Crystal, Symmetry, System, Method, Remark, Result
wurtzite AlN, P63mc, "vacancy–sulfur defect pair (V_Al–S_N), charge -2, atom: Al with 3 N at 1.87 to 1.88 Å and 1 S at 2.20 Å, 2.2 Å from the defect", PBEsol ΔSCF on r2SCAN geometries, "such values missed their lab check, which had only other elements", core-level Al 2p binding-energy shift (relative to the perfect crystal) -0.73 eV
α-Al2O3, R-3c, "carbon on the aluminum site (C_Al), charge +1, atom: Al with 6 O at 1.79 to 2.26 Å, 3.1 Å from the defect", HSE06 ΔSCF on r2SCAN geometries, "such values missed their lab check, which had only other elements", core-level Al 2p binding-energy shift (relative to the perfect crystal) 0.67 eV
a-Al2O3-coated a-SiO2, -, Al atom (bonded to 1 H at 1.68 Å and 4 O at 1.79 to 1.96 Å; bonded to the added H; 1.6 Å into the amorphous Al2O3 from the interface) at interstitial H (charge -1; 2.2 Å into the amorphous Al2O3 from the interface) in a stack, r2SCAN ΔSCF on HSE06 geometries, atoms' shifts narrowly missed their lab check; one small model of the interface; includes a wider rearrangement of the stack; the frozen core made Al's shifts 12% off in test molecules, core-level Al 2p binding-energy shift (relative to the mean line inside the amorphous Al2O3 without the defect) -0.19 eV
a-HfO2-coated a-Al2O3, -, Al atom (bonded to 5 O at 1.82 to 1.97 Å; 1.6 Å from the defect's centre; 0.1 Å into the amorphous HfO2 from the interface) at an O vacancy (charge +1; spin moment 1 μB; 1.7 Å into the amorphous HfO2 from the interface) in a stack, PBEsol ΔSCF on HSE06 geometries, atoms' shifts narrowly missed their lab check; one small model of the interface; the mean of any spin-split line; includes a wider rearrangement of the stack; the carrier is trapped on other atoms nearby; the frozen core made Al's shifts 12% off in test molecules, core-level Al 2p binding-energy shift (relative to the same atom without the defect) -0.10 eV